According to rev-vdW-DF2//r²SCAN+rVV10, bis(ethylcyclopentadienyl)ruthenium adsorbed on a full inhibitor layer of benzotriazole (bound by benzotriazole + NH2* → C6H4N3* + NH3; 3.4 per nm²) on amorphous Si3N4 with 4.3×10¹⁴ cm⁻² NH2 and 4.3×10¹⁴ cm⁻² NH (cell footprint 1.16 nm²) (remark: not checked against measurements; one patch of a glass that a learned potential made; the slab has a lower form) has a non-dissociative adsorption energy (negative if bound) of -0.63 eV.

At the rev-vdW-DF2//r²SCAN+rVV10 level, NH3 adsorbed on a full inhibitor layer of bis(dimethylamino)dimethylsilane (bound by SiMe2(NMe2)2 + H* → SiC4H12N* + C2H7N; 0.7 per nm²) on methylated a-SiO2 (SiOCH model) with 2.8 Si-CH3 and 1.4 OH per nm² (cell footprint 1.45 nm²) (remark: r2SCAN+rVV10 missed its lab check on layers' densities and losses; one patch of a glass that a learned potential made; the slab may have a lower form) shows a non-dissociative adsorption energy (negative if bound) of -0.34 eV.

At the optB88-vdW//r²SCAN+rVV10 level, tricarbonyl(trimethylenemethane)ruthenium adsorbed on a full inhibitor layer of 1-hexyne (bound by BuCCH → C6H9* + ½ H2; 6.3 per nm²) on bare Ru(0001) surface (cell footprint 1.57 nm²) (remark: not checked against measurements) shows a non-dissociative adsorption energy (negative if bound) of -0.50 eV.

According to rev-vdW-DF2//r²SCAN+rVV10, Hf(NO3)4 adsorbed on a-TiO2 (4.1 OH/nm²) (cell footprint 1.46 nm²) (remark: not checked against measurements; one patch of a glass that a learned potential made) has a non-dissociative adsorption energy (negative if bound) of -1.43 eV.

At the rev-vdW-DF2//r²SCAN+rVV10 level, bis(cyclopentadienyl)dihydridomolybdenum adsorbed on a full inhibitor layer of acetic acid (bound by AcOH + OH* → C2H3O2* + H2O; 5.4 per nm²), less one molecule per cell, on amorphous Al2O3 with 7.2 OH per nm² (1.11 nm² cell) (remark: not checked against measurements; one patch of a glass that a learned potential made; the reference layer relaxed to a lower form; the slab has a lower form) shows a non-dissociative adsorption energy (negative if bound) of -0.67 eV.

According to optB88-vdW//r²SCAN+rVV10, dichlorobis(cyclopentadienyl)hafnium adsorbed on a full inhibitor layer of butanethiol (bound by BuSH + OH* → C4H9S* + H2O; 3.3 per nm²) on a-HfO2 (6.7 OH/nm²) (cell footprint 1.19 nm²) (remark: not checked against measurements; one patch of a glass that a learned potential made) has a non-dissociative adsorption energy (negative if bound) of -1.03 eV.

According to optB88-vdW//r²SCAN+rVV10, HfCl4 adsorbed on a full inhibitor layer of pentanenitrile (bound by BuCN → C5H8N* + ½ H2; 2.7 per nm²) on bare W(110) surface (cell footprint 1.48 nm²) (remark: not checked against measurements; it binds more strongly between the inhibitors) has a non-dissociative adsorption energy (negative if bound) of -0.63 eV.

At the optB88-vdW//r²SCAN+rVV10 level, pentanenitrile adsorbed on bare Mo(110) surface (cell footprint 1.12 nm²) (remark: not checked against measurements) shows a non-dissociative adsorption energy (negative if bound) of -3.35 eV.